DFT results

1. gaseous SbH2(NH2), name: amidodihydridoantimony: binary-encounter-Bethe (BEB) theory on Hartree-Fock orbitals with an ωB97M-V threshold (remark: not checked against measurements) electron-impact ionization rate coefficient (Maxwellian electrons, kT = 2 eV) 3.3e-16 m³/s, electron-impact ionization rate coefficient (Maxwellian electrons, kT = 3 eV) 2.4e-15 m³/s, electron-impact ionization rate coefficient (Maxwellian electrons, kT = 5 eV) 1.4e-14 m³/s, electron-impact ionization rate coefficient (Maxwellian electrons, kT = 10 eV) 6.4e-14 m³/s
2. gaseous CoI3, name: cobalt triiodide: binary-encounter-Bethe (BEB) theory on Hartree-Fock orbitals with an ωB97M-V threshold (remark: not checked against measurements; Hartree-Fock's electronic state may differ from DFT's) electron-impact ionization rate coefficient (Maxwellian electrons, kT = 2 eV) 7.6e-16 m³/s, electron-impact ionization rate coefficient (Maxwellian electrons, kT = 3 eV) 5.8e-15 m³/s, electron-impact ionization rate coefficient (Maxwellian electrons, kT = 5 eV) 3.4e-14 m³/s, electron-impact ionization rate coefficient (Maxwellian electrons, kT = 10 eV) 1.5e-13 m³/s
3. gaseous SiH(OH)3, name: trihydroxysilane: binary-encounter-Bethe (BEB) theory on Hartree-Fock orbitals with an ωB97M-V threshold (remark: not checked against measurements; its ionization threshold is unsure) electron-impact ionization rate coefficient (Maxwellian electrons, kT = 2 eV) 5.6e-17 m³/s, electron-impact ionization rate coefficient (Maxwellian electrons, kT = 3 eV) 6.8e-16 m³/s, electron-impact ionization rate coefficient (Maxwellian electrons, kT = 5 eV) 6.2e-15 m³/s, electron-impact ionization rate coefficient (Maxwellian electrons, kT = 10 eV) 4.1e-14 m³/s
4. gaseous SiPh(OMe), name: methoxo(phenyl)silicon: binary-encounter-Bethe (BEB) theory on Hartree-Fock orbitals with an ωB97M-V threshold (remark: not checked against measurements) electron-impact ionization rate coefficient (Maxwellian electrons, kT = 2 eV) 9.8e-16 m³/s, electron-impact ionization rate coefficient (Maxwellian electrons, kT = 3 eV) 6.1e-15 m³/s, electron-impact ionization rate coefficient (Maxwellian electrons, kT = 5 eV) 3.3e-14 m³/s, electron-impact ionization rate coefficient (Maxwellian electrons, kT = 10 eV) 1.5e-13 m³/s
5. gaseous ZrCl3(OtBu), name: (tert-butoxo)trichlorozirconium: binary-encounter-Bethe (BEB) theory on Hartree-Fock orbitals with an ωB97M-V threshold (remark: not checked against measurements; Hartree-Fock's electronic state may differ from DFT's) electron-impact ionization rate coefficient (Maxwellian electrons, kT = 2 eV) 3.4e-16 m³/s, electron-impact ionization rate coefficient (Maxwellian electrons, kT = 3 eV) 3.5e-15 m³/s, electron-impact ionization rate coefficient (Maxwellian electrons, kT = 5 eV) 2.7e-14 m³/s, electron-impact ionization rate coefficient (Maxwellian electrons, kT = 10 eV) 1.5e-13 m³/s
6. gaseous TaOCl, name: chlorooxotantalum: binary-encounter-Bethe (BEB) theory on Hartree-Fock orbitals with an ωB97M-V threshold (remark: not checked against measurements; Hartree-Fock's electronic state may differ from DFT's; a ground state's spin is unsure; spin-contaminated; lacks the spin-orbit correction) electron-impact ionization rate coefficient (Maxwellian electrons, kT = 2 eV) 5.3e-16 m³/s, electron-impact ionization rate coefficient (Maxwellian electrons, kT = 3 eV) 3.1e-15 m³/s, electron-impact ionization rate coefficient (Maxwellian electrons, kT = 5 eV) 1.6e-14 m³/s, electron-impact ionization rate coefficient (Maxwellian electrons, kT = 10 eV) 7.1e-14 m³/s
7. gaseous Bi(OH)2, name: dihydroxobismuth: binary-encounter-Bethe (BEB) theory on Hartree-Fock orbitals with an ωB97M-V threshold (remark: not checked against measurements) electron-impact ionization rate coefficient (Maxwellian electrons, kT = 2 eV) 4e-16 m³/s, electron-impact ionization rate coefficient (Maxwellian electrons, kT = 3 eV) 2.3e-15 m³/s, electron-impact ionization rate coefficient (Maxwellian electrons, kT = 5 eV) 1.2e-14 m³/s, electron-impact ionization rate coefficient (Maxwellian electrons, kT = 10 eV) 5.7e-14 m³/s
8. gaseous AlCl3(NMe3), name: trichloro(trimethylamine)aluminium: binary-encounter-Bethe (BEB) theory on Hartree-Fock orbitals with an ωB97M-V threshold (remark: not checked against measurements) electron-impact ionization rate coefficient (Maxwellian electrons, kT = 2 eV) 3e-16 m³/s, electron-impact ionization rate coefficient (Maxwellian electrons, kT = 3 eV) 3.1e-15 m³/s, electron-impact ionization rate coefficient (Maxwellian electrons, kT = 5 eV) 2.4e-14 m³/s, electron-impact ionization rate coefficient (Maxwellian electrons, kT = 10 eV) 1.4e-13 m³/s
9. gaseous MgCl(OtBu), name: (tert-butoxo)chloromagnesium: binary-encounter-Bethe (BEB) theory on Hartree-Fock orbitals with an ωB97M-V threshold (remark: not checked against measurements) electron-impact ionization rate coefficient (Maxwellian electrons, kT = 2 eV) 3.9e-16 m³/s, electron-impact ionization rate coefficient (Maxwellian electrons, kT = 3 eV) 3.3e-15 m³/s, electron-impact ionization rate coefficient (Maxwellian electrons, kT = 5 eV) 2.3e-14 m³/s, electron-impact ionization rate coefficient (Maxwellian electrons, kT = 10 eV) 1.2e-13 m³/s
10. gaseous GaMe(hfac), name: (hexafluoroacetylacetonato)(methyl)gallium: binary-encounter-Bethe (BEB) theory on Hartree-Fock orbitals with an ωB97M-V threshold (remark: not checked against measurements) electron-impact ionization rate coefficient (Maxwellian electrons, kT = 2 eV) 3.7e-16 m³/s, electron-impact ionization rate coefficient (Maxwellian electrons, kT = 3 eV) 2.3e-15 m³/s, electron-impact ionization rate coefficient (Maxwellian electrons, kT = 5 eV) 1.5e-14 m³/s, electron-impact ionization rate coefficient (Maxwellian electrons, kT = 10 eV) 9.5e-14 m³/s
11. gaseous YCl2(NEtMe), name: dichloro(ethylmethylamido)yttrium: binary-encounter-Bethe (BEB) theory on Hartree-Fock orbitals with an ωB97M-V threshold (remark: not checked against measurements; Hartree-Fock's electronic state may differ from DFT's) electron-impact ionization rate coefficient (Maxwellian electrons, kT = 2 eV) 5.4e-16 m³/s, electron-impact ionization rate coefficient (Maxwellian electrons, kT = 3 eV) 4.2e-15 m³/s, electron-impact ionization rate coefficient (Maxwellian electrons, kT = 5 eV) 2.7e-14 m³/s, electron-impact ionization rate coefficient (Maxwellian electrons, kT = 10 eV) 1.4e-13 m³/s
12. gaseous MoCl4(PMe3)2, name: tetrachlorobis(trimethylphosphine)molybdenum: binary-encounter-Bethe (BEB) theory on Hartree-Fock orbitals with an ωB97M-V threshold (remark: not checked against measurements; its ionization threshold is unsure; Hartree-Fock's electronic state may differ from DFT's) electron-impact ionization rate coefficient (Maxwellian electrons, kT = 2 eV) 9.3e-16 m³/s, electron-impact ionization rate coefficient (Maxwellian electrons, kT = 3 eV) 7.8e-15 m³/s, electron-impact ionization rate coefficient (Maxwellian electrons, kT = 5 eV) 5.3e-14 m³/s, electron-impact ionization rate coefficient (Maxwellian electrons, kT = 10 eV) 2.8e-13 m³/s
13. gaseous Sn(vinyl)4, name: tetravinyltin: binary-encounter-Bethe (BEB) theory on Hartree-Fock orbitals with an ωB97M-V threshold (remark: not checked against measurements) electron-impact ionization rate coefficient (Maxwellian electrons, kT = 2 eV) 8e-16 m³/s, electron-impact ionization rate coefficient (Maxwellian electrons, kT = 3 eV) 6e-15 m³/s, electron-impact ionization rate coefficient (Maxwellian electrons, kT = 5 eV) 3.6e-14 m³/s, electron-impact ionization rate coefficient (Maxwellian electrons, kT = 10 eV) 1.7e-13 m³/s
14. gaseous GeCl2(PMe3), name: dichloro(trimethylphosphine)germanium: binary-encounter-Bethe (BEB) theory on Hartree-Fock orbitals with an ωB97M-V threshold (remark: not checked against measurements) electron-impact ionization rate coefficient (Maxwellian electrons, kT = 2 eV) 7.7e-16 m³/s, electron-impact ionization rate coefficient (Maxwellian electrons, kT = 3 eV) 5.5e-15 m³/s, electron-impact ionization rate coefficient (Maxwellian electrons, kT = 5 eV) 3.3e-14 m³/s, electron-impact ionization rate coefficient (Maxwellian electrons, kT = 10 eV) 1.6e-13 m³/s
15. gaseous GeOI, name: iodooxogermanium: binary-encounter-Bethe (BEB) theory on Hartree-Fock orbitals with an ωB97M-V threshold (remark: not checked against measurements; its ionization threshold is unsure) electron-impact ionization rate coefficient (Maxwellian electrons, kT = 2 eV) 3.9e-16 m³/s, electron-impact ionization rate coefficient (Maxwellian electrons, kT = 3 eV) 3e-15 m³/s, electron-impact ionization rate coefficient (Maxwellian electrons, kT = 5 eV) 1.7e-14 m³/s, electron-impact ionization rate coefficient (Maxwellian electrons, kT = 10 eV) 7.8e-14 m³/s
16. gaseous InMe(Me-amd), name: (N,N'-dimethylacetamidinato)(methyl)indium: binary-encounter-Bethe (BEB) theory on Hartree-Fock orbitals with an ωB97M-V threshold (remark: not checked against measurements) electron-impact ionization rate coefficient (Maxwellian electrons, kT = 2 eV) 1.3e-15 m³/s, electron-impact ionization rate coefficient (Maxwellian electrons, kT = 3 eV) 6.6e-15 m³/s, electron-impact ionization rate coefficient (Maxwellian electrons, kT = 5 eV) 3.3e-14 m³/s, electron-impact ionization rate coefficient (Maxwellian electrons, kT = 10 eV) 1.5e-13 m³/s
17. gaseous W(C2H4)(CO)5, name: pentacarbonyl(ethylene)tungsten: binary-encounter-Bethe (BEB) theory on Hartree-Fock orbitals with an ωB97M-V threshold (remark: not checked against measurements; its ionization threshold is unsure; Hartree-Fock's electronic state may differ from DFT's) electron-impact ionization rate coefficient (Maxwellian electrons, kT = 2 eV) 1.1e-15 m³/s, electron-impact ionization rate coefficient (Maxwellian electrons, kT = 3 eV) 6e-15 m³/s, electron-impact ionization rate coefficient (Maxwellian electrons, kT = 5 eV) 3.1e-14 m³/s, electron-impact ionization rate coefficient (Maxwellian electrons, kT = 10 eV) 1.5e-13 m³/s
18. gaseous Mo(EtCp), name: (ethylcyclopentadienyl)molybdenum: binary-encounter-Bethe (BEB) theory on Hartree-Fock orbitals with an ωB97M-V threshold (remark: not checked against measurements; Hartree-Fock's electronic state may differ from DFT's) electron-impact ionization rate coefficient (Maxwellian electrons, kT = 2 eV) 2.3e-15 m³/s, electron-impact ionization rate coefficient (Maxwellian electrons, kT = 3 eV) 1e-14 m³/s, electron-impact ionization rate coefficient (Maxwellian electrons, kT = 5 eV) 4.4e-14 m³/s, electron-impact ionization rate coefficient (Maxwellian electrons, kT = 10 eV) 1.8e-13 m³/s
19. gaseous AlMeBr2, name: dibromo(methyl)aluminium: binary-encounter-Bethe (BEB) theory on Hartree-Fock orbitals with an ωB97M-V threshold (remark: not checked against measurements) electron-impact ionization rate coefficient (Maxwellian electrons, kT = 2 eV) 3.2e-16 m³/s, electron-impact ionization rate coefficient (Maxwellian electrons, kT = 3 eV) 2.9e-15 m³/s, electron-impact ionization rate coefficient (Maxwellian electrons, kT = 5 eV) 2e-14 m³/s, electron-impact ionization rate coefficient (Maxwellian electrons, kT = 10 eV) 1e-13 m³/s
20. gaseous IrCp(PF3), name: (cyclopentadienyl)(trifluorophosphine)iridium: binary-encounter-Bethe (BEB) theory on Hartree-Fock orbitals with an ωB97M-V threshold (remark: not checked against measurements; Hartree-Fock's electronic state may differ from DFT's; a ground state's spin is unsure) electron-impact ionization rate coefficient (Maxwellian electrons, kT = 2 eV) 9e-16 m³/s, electron-impact ionization rate coefficient (Maxwellian electrons, kT = 3 eV) 5.4e-15 m³/s, electron-impact ionization rate coefficient (Maxwellian electrons, kT = 5 eV) 2.9e-14 m³/s, electron-impact ionization rate coefficient (Maxwellian electrons, kT = 10 eV) 1.4e-13 m³/s
21. gaseous Cu(NMe2), name: (dimethylamido)copper: binary-encounter-Bethe (BEB) theory on Hartree-Fock orbitals with an ωB97M-V threshold (remark: not checked against measurements; Hartree-Fock's electronic state may differ from DFT's) electron-impact ionization rate coefficient (Maxwellian electrons, kT = 2 eV) 7.9e-16 m³/s, electron-impact ionization rate coefficient (Maxwellian electrons, kT = 3 eV) 4e-15 m³/s, electron-impact ionization rate coefficient (Maxwellian electrons, kT = 5 eV) 1.8e-14 m³/s, electron-impact ionization rate coefficient (Maxwellian electrons, kT = 10 eV) 8e-14 m³/s
22. gaseous P(OMe)2, name: dimethoxophosphorus: binary-encounter-Bethe (BEB) theory on Hartree-Fock orbitals with an ωB97M-V threshold (remark: not checked against measurements) electron-impact ionization rate coefficient (Maxwellian electrons, kT = 2 eV) 4.4e-16 m³/s, electron-impact ionization rate coefficient (Maxwellian electrons, kT = 3 eV) 2.6e-15 m³/s, electron-impact ionization rate coefficient (Maxwellian electrons, kT = 5 eV) 1.4e-14 m³/s, electron-impact ionization rate coefficient (Maxwellian electrons, kT = 10 eV) 7.3e-14 m³/s
23. gaseous NHCl, name: chlorohydridonitrogen: binary-encounter-Bethe (BEB) theory on Hartree-Fock orbitals with an ωB97M-V threshold (remark: not checked against measurements) electron-impact ionization rate coefficient (Maxwellian electrons, kT = 2 eV) 7.6e-17 m³/s, electron-impact ionization rate coefficient (Maxwellian electrons, kT = 3 eV) 7.5e-16 m³/s, electron-impact ionization rate coefficient (Maxwellian electrons, kT = 5 eV) 5.6e-15 m³/s, electron-impact ionization rate coefficient (Maxwellian electrons, kT = 10 eV) 3.2e-14 m³/s
24. gaseous SbH2(OMe), name: dihydrido(methoxo)antimony: binary-encounter-Bethe (BEB) theory on Hartree-Fock orbitals with an ωB97M-V threshold (remark: not checked against measurements) electron-impact ionization rate coefficient (Maxwellian electrons, kT = 2 eV) 2.6e-16 m³/s, electron-impact ionization rate coefficient (Maxwellian electrons, kT = 3 eV) 2.1e-15 m³/s, electron-impact ionization rate coefficient (Maxwellian electrons, kT = 5 eV) 1.3e-14 m³/s, electron-impact ionization rate coefficient (Maxwellian electrons, kT = 10 eV) 6.7e-14 m³/s
25. gaseous NI2, name: nitrogen diiodide: binary-encounter-Bethe (BEB) theory on Hartree-Fock orbitals with an ωB97M-V threshold (remark: not checked against measurements; its ionization threshold is unsure) electron-impact ionization rate coefficient (Maxwellian electrons, kT = 2 eV) 7.2e-16 m³/s, electron-impact ionization rate coefficient (Maxwellian electrons, kT = 3 eV) 4.8e-15 m³/s, electron-impact ionization rate coefficient (Maxwellian electrons, kT = 5 eV) 2.5e-14 m³/s, electron-impact ionization rate coefficient (Maxwellian electrons, kT = 10 eV) 1.1e-13 m³/s
26. gaseous ZnCl2, name: zinc dichloride: binary-encounter-Bethe (BEB) theory on Hartree-Fock orbitals with an ωB97M-V threshold (remark: not checked against measurements) electron-impact ionization rate coefficient (Maxwellian electrons, kT = 2 eV) 1.4e-16 m³/s, electron-impact ionization rate coefficient (Maxwellian electrons, kT = 3 eV) 1.5e-15 m³/s, electron-impact ionization rate coefficient (Maxwellian electrons, kT = 5 eV) 1.1e-14 m³/s, electron-impact ionization rate coefficient (Maxwellian electrons, kT = 10 eV) 6e-14 m³/s
27. gaseous Rh(acac)2, name: bis(acetylacetonato)rhodium: binary-encounter-Bethe (BEB) theory on Hartree-Fock orbitals with an ωB97M-V threshold (remark: not checked against measurements; Hartree-Fock's electronic state may differ from DFT's) electron-impact ionization rate coefficient (Maxwellian electrons, kT = 2 eV) 8.4e-16 m³/s, electron-impact ionization rate coefficient (Maxwellian electrons, kT = 3 eV) 5.9e-15 m³/s, electron-impact ionization rate coefficient (Maxwellian electrons, kT = 5 eV) 3.7e-14 m³/s, electron-impact ionization rate coefficient (Maxwellian electrons, kT = 10 eV) 2e-13 m³/s
28. gaseous RuMe(CO)2, name: dicarbonyl(methyl)ruthenium: binary-encounter-Bethe (BEB) theory on Hartree-Fock orbitals with an ωB97M-V threshold (remark: not checked against measurements; Hartree-Fock's electronic state may differ from DFT's) electron-impact ionization rate coefficient (Maxwellian electrons, kT = 2 eV) 3.6e-16 m³/s, electron-impact ionization rate coefficient (Maxwellian electrons, kT = 3 eV) 2.7e-15 m³/s, electron-impact ionization rate coefficient (Maxwellian electrons, kT = 5 eV) 1.7e-14 m³/s, electron-impact ionization rate coefficient (Maxwellian electrons, kT = 10 eV) 8.8e-14 m³/s
29. gaseous SiH3(OiPr), name: isopropoxysilane: binary-encounter-Bethe (BEB) theory on Hartree-Fock orbitals with an ωB97M-V threshold (remark: not checked against measurements) electron-impact ionization rate coefficient (Maxwellian electrons, kT = 2 eV) 1.7e-16 m³/s, electron-impact ionization rate coefficient (Maxwellian electrons, kT = 3 eV) 1.7e-15 m³/s, electron-impact ionization rate coefficient (Maxwellian electrons, kT = 5 eV) 1.4e-14 m³/s, electron-impact ionization rate coefficient (Maxwellian electrons, kT = 10 eV) 8.1e-14 m³/s
30. gaseous FeF2(CO)4, name: tetracarbonyldifluoroiron: binary-encounter-Bethe (BEB) theory on Hartree-Fock orbitals with an ωB97M-V threshold (remark: not checked against measurements; Hartree-Fock's electronic state may differ from DFT's; a ground state's spin is unsure) electron-impact ionization rate coefficient (Maxwellian electrons, kT = 2 eV) 9.2e-17 m³/s, electron-impact ionization rate coefficient (Maxwellian electrons, kT = 3 eV) 9.1e-16 m³/s, electron-impact ionization rate coefficient (Maxwellian electrons, kT = 5 eV) 8.2e-15 m³/s, electron-impact ionization rate coefficient (Maxwellian electrons, kT = 10 eV) 6.1e-14 m³/s
31. gaseous ZnEt(NHMe), name: ethyl(methylamido)zinc: binary-encounter-Bethe (BEB) theory on Hartree-Fock orbitals with an ωB97M-V threshold (remark: not checked against measurements) electron-impact ionization rate coefficient (Maxwellian electrons, kT = 2 eV) 5.4e-16 m³/s, electron-impact ionization rate coefficient (Maxwellian electrons, kT = 3 eV) 3.5e-15 m³/s, electron-impact ionization rate coefficient (Maxwellian electrons, kT = 5 eV) 2e-14 m³/s, electron-impact ionization rate coefficient (Maxwellian electrons, kT = 10 eV) 9.7e-14 m³/s
32. gaseous SnH2Br2, name: dibromodihydridotin: binary-encounter-Bethe (BEB) theory on Hartree-Fock orbitals with an ωB97M-V threshold (remark: not checked against measurements) electron-impact ionization rate coefficient (Maxwellian electrons, kT = 2 eV) 3.6e-16 m³/s, electron-impact ionization rate coefficient (Maxwellian electrons, kT = 3 eV) 3.2e-15 m³/s, electron-impact ionization rate coefficient (Maxwellian electrons, kT = 5 eV) 2.1e-14 m³/s, electron-impact ionization rate coefficient (Maxwellian electrons, kT = 10 eV) 1e-13 m³/s